Computed values

Task: estimate the r2SCAN+rVV10 result for the reaction Si2H6(g) + H* → SiH3* + SiH4(g) (exchange with a surface group; the molecule's Si atom gives one of its own H atoms to the leaving group, and takes the surface's) at a surface Si atom on H-covered Si0.75Ge0.25(001)-2×1, strained to the lattice of Si (−1.0%) (2.36 nm² cell) (remark: one random arrangement of the alloy).
Answer: d_Si-Si (new bond, final state) 2.33 Å and d_Si-H (new bond, final state) 1.49 Å

Q: What does r2SCAN+rVV10 give for the reaction Si2H6(g) → SiH3* + SiH3* (dissociative adsorption) at the two atoms of one dimer (bare Si and bare Si) on H-covered silicon (001) surface with 2×1 periodicity, apart from the reaction site, containing one Ga atom in the nearest like top-layer site not bonded to the reaction site (no hydrogen adsorbed on gallium, 2.36 nm^2 supercell)?
A: The length of the shorter of the two new Si–Si bonds in the product is 2.33 Å and the product Si-Si bond distance (longer of the two bonds formed) is 2.34 Å.

Task: estimate the r2SCAN+rVV10 result for the reaction Si3H8(g) + H* → Si2H5* + SiH4(g) (exchange with a surface group; the molecule's Si atom gives one of its own H atoms to the leaving group, and takes the surface's) at a surface Si atom on hydrogen-terminated Si(110) surface (A = 1.25 nm² per surface cell).
Answer: d_Si-Si (new bond, final state) 2.36 Å and d_Si-H (new bond, final state) 1.49 Å

Task: estimate the r2SCAN+rVV10 result for the reaction SiH4(g) → SiH3* + H* (dissociative adsorption; SiH3 goes to the Si atom and H to the Ge atom) at the two atoms of one dimer (bare Si and bare Ge) on clean Si0.5Ge0.5(001)-(2×1), coherently strained to the Si lattice constant (−2.0%) (A = 2.36 nm² per surface cell) (remark: one random arrangement of the alloy).
Answer: d_Si-Si (new bond, final state) 2.33 Å and d_H-Ge (new bond, final state) 1.54 Å

Q: What does r2SCAN+rVV10 give for the reaction SiH2Cl2(g) → SiHCl2* + H* (dissociative adsorption) at the two atoms of one dimer (bare Si and bare Si) on clean Si(001)-(2×1) with one subsurface Sn atom just below the reaction site (A = 2.36 nm² per surface cell)?
A: The d_Si-Si (new bond, final state) is 2.34 Å and the d_H-Si (new bond, final state) is 1.49 Å.